Computed values

CsPt2Pb (space group P63/mmc); r2SCAN+rVV10; net magnetic moment μ: 0.00 Bohr magnetons per atom
η-MgZn2 (space group P63/mmc); GGA-PBEsol; net magnetic moment μ: 0.00 Bohr magnetons per atom
Ce2Th3N6H2 (space group R-3m); r2SCAN+rVV10; net magnetic moment μ: 0.00 Bohr magnetons per atom
RhZrTe4 (space group P2/m); r2SCAN+rVV10; net magnetic moment μ: 0.00 Bohr magnetons per atom
AcS (space group Fm-3m); r²SCAN; net magnetic moment μ: 0.00 Bohr magnetons per atom
KAu3Sn3 (space group Pmmn); r²SCAN; net magnetic moment μ: 0.00 Bohr magnetons per atom
B2S2O9 (space group C2); r2SCAN+D4; net magnetic moment μ: 0.00 Bohr magnetons per atom
chalcopyrite silver gallium telluride; r2SCAN+rVV10; net magnetic moment μ: 0.00 Bohr magnetons per atom
Cu3RhCl6 (space group R-3); r²SCAN; net magnetic moment μ: 0.00 Bohr magnetons per atom
CsAu2Sn2 (space group C2/m); r²SCAN; net magnetic moment μ: 0.00 Bohr magnetons per atom
Hg5In5Sb6Te4 (space group P-4m2); GGA-PBE; net magnetic moment μ: 0.00 Bohr magnetons per atom
LiAgO2 (space group P21/c); r2SCAN+rVV10; net magnetic moment μ: 0.00 Bohr magnetons per atom
W2CS2 (space group P63/mmc); r²SCAN; net magnetic moment μ: 0.00 Bohr magnetons per atom
La3GdO6 (space group Pm); r²SCAN; net magnetic moment μ: 0.00 Bohr magnetons per atom
MoTeO6 (space group R-3); r2SCAN+D4; net magnetic moment μ: 0.00 Bohr magnetons per atom
Sr5La7Cu12O36 (space group C2); r²SCAN; net magnetic moment μ: 0.00 Bohr magnetons per atom